| formula | symmetry | functional | result |
|---|---|---|---|
| KCu2InCl6 | R-3 | r2SCAN+rVV10 | average volume of potassium atoms by Bader partitioning 20.8 Å^3; average volume of copper atoms by Bader partitioning 17.4 Å^3; average volume of indium atoms by Bader partitioning 13.9 Å^3; average volume of chlorine atoms by Bader partitioning 31.0 Å^3 |
| Hf2ZrAg | P4/mmm | r2SCAN meta-GGA | real dielectric function ε_1(633 nm) -5.6; optical dielectric constant (imaginary part, 633 nm) 27 |
| C14H13IN2O5 | Cc | HSE06 hybrid DFT | theoretical band gap 4.03 eV |
| PrAuGe | P63mc | r2SCAN meta-GGA | ρλ along the worst axis 86.4 ×10⁻¹⁶ Ω m² |
| HoGa3 | P63/mmc | r2SCAN meta-GGA | absorption cross section per unit volume of a small sphere in water from 400 to 700 nm 9.4 μm²/μm³; absorption cross section per unit volume of a small sphere in water from 700 to 1350 nm 2.6 μm²/μm³ |
| VSiAs | P4/nmm | r2SCAN meta-GGA | average volume of vanadium atoms by Bader partitioning 9.8 Å^3; average volume of silicon atoms by Bader partitioning 14.3 Å^3; average volume of arsenic atoms by Bader partitioning 18.6 Å^3 |
| TiPd14In | P4/mmm | r2SCAN meta-GGA | average volume of titanium atoms by Bader partitioning 9.5 Å^3; average volume of palladium atoms by Bader partitioning 15.7 Å^3; average volume of indium atoms by Bader partitioning 13.8 Å^3 |
| Hf2Zn2C | R-3m | r2SCAN meta-GGA | interband imaginary permittivity ε″ at 3 eV 14; interband imaginary permittivity ε″ at 5 eV 4.7 |
| Ba5Zn5In | P-6m2 | r2SCAN meta-GGA | stiffness matrix element C11 41.6 GPa; stiffness matrix element C12 20.4 GPa; stiffness matrix element C13 13.1 GPa; stiffness matrix element C33 50.1 GPa; stiffness matrix element C44 13.6 GPa |
| Pb6WO6(BO3)2 | Cmcm | r2SCAN + spin-orbit coupling | energy separation of the spin-split valence bands 0.00 meV; coefficient α of the SOC-induced valence-band spin splitting 0.00 eV Å; spin-orbit-induced spin splitting in the conduction band 0.00 meV; conduction-band spin-splitting constant α 0.00 eV Å |
| BiPd3O6 | Cmmm | r2SCAN meta-GGA | average volume of bismuth atoms by Bader partitioning 16.6 Å^3; average volume of palladium atoms by Bader partitioning 13.8 Å^3; average volume of oxygen atoms by Bader partitioning 11.0 Å^3 |
| YCuMgTe3 | P21/m | r2SCAN+rVV10 | theoretical minimum direct band gap with spin-orbit coupling 0.63 eV |
| Ho2Te4O11 | C2/c | r2SCAN meta-GGA | splitting of the top two valence bands 0.14 eV |
| Ba2Zn3Al4Sn | P-4m2 | r2SCAN meta-GGA | bandgap calculated with spin–orbit coupling (SOC) 0.00 eV |
| CuMn5(PO4)4 | P21 | r2SCAN+U | net magnetization 0.00 μ_B/atom |
| Ag25Bi3O18 | P-3 | r2SCAN meta-GGA | average volume of silver atoms by Bader partitioning 18.7 Å^3; average volume of bismuth atoms by Bader partitioning 15.8 Å^3; average volume of oxygen atoms by Bader partitioning 11.9 Å^3 |
| La2RhIn | Pnma | r2SCAN meta-GGA | calculated density 7.22 g/cm^3 |
| YNi4Pt | Cmmm | r2SCAN meta-GGA | nearest-neighbour Ni–Ni distance 2.39 angstrom; first-neighbor distance r(Ni–Pt) 2.54 angstrom; first-neighbor distance r(Y–Ni) 2.84 angstrom |
| KInSn2Br6 | C2/c | r2SCAN+rVV10 | VBM-referenced center of mass of the occupied Sn 5s partial DOS -5.32 eV; Sn 5p orbital occupancy per atom 1.5; Br 4p orbital occupancy per atom 5.4; VBM-referenced center of mass of the occupied Br 4p partial DOS -2.47 eV |
| ordered LaMg0.5Zn2.5 | Cmcm | r2SCAN meta-GGA | interband imaginary permittivity ε″ at 0.5 eV 104; interband imaginary permittivity ε″ at 0.75 eV 62; interband imaginary permittivity ε″ at 1 eV 42; interband imaginary permittivity ε″ at 1.25 eV 33; interband imaginary permittivity ε″ at 1.5 eV 23; interband imaginary permittivity ε″ at 2 eV 19 |
| Hf2MoPt | Fm-3m | r2SCAN meta-GGA | λ_dip (reflectance) 440 nm; reflectance at the dip 46 % |
| Ca2VF8 | C2/m | r2SCAN+U | saturation magnetisation μ_0M_s 0.081 T |
| Hg(IO3)2 | P21 | r2SCAN+rVV10 | electron effective mass m_n* (density of states) 2.8 m_e; 300 K effective density of conduction-band states N_C 1.2e+20 cm^-3; spacing of the two lowest CBs 0.34 eV; m_h* 2.3 m_e; hole density-of-states effective mass 2.4 m_e; valence-band effective DOS at room temperature 9.4e+19 cm^-3 |
| Cu3Ag2Ga8 | P2/m | r2SCAN meta-GGA | mean Bader effective charge Q_B of Cu -0.22 e; mean Bader effective charge Q_B of Ag -0.32 e; mean Bader effective charge Q_B of Ga 0.16 e |